r2SCAN run on ThSi2-type barium digermanide finished: magnetization M = 0.0 μ_B/atom
r2SCAN run on BSO4F [Cc] finished: magnetization M = 0.0 μ_B/atom
r2SCAN run on Ca5N6Si2 [Cm] finished: magnetization M = 0.0 μ_B/atom
r2SCAN run on WMo [Fd-3m] finished: magnetization M = 0.0 μ_B/atom
r2SCAN run on La2Rh2Sn3Ge [Amm2] finished: magnetization M = 0.0 μ_B/atom
r2SCAN+U run on Cl6MnRe [P-31m] finished: magnetization M = 0.0 μ_B/atom
r2SCAN+rVV10 run on AlH4KO14P4 [P-1] finished: magnetization M = 0.0 μ_B/atom
r2SCAN+U run on Cl6Cs2MnTl [R-3m] finished: magnetization M = 0.0 μ_B/atom
r2SCAN run on Li10O7Zn2 [I-4m2] finished: magnetization M = 0.0 μ_B/atom
r2SCAN run on Cs2I6PbSn [Fm-3m] finished: magnetization M = 0.0 μ_B/atom
r2SCAN run on Ca3Ni4Si8Y5 [Pm] finished: magnetization M = 0.0 μ_B/atom
r2SCAN run on Ba6Cr5O16Si [R3] (remark: the magnetic order is undecided) finished: magnetization M = 0.0 μ_B/atom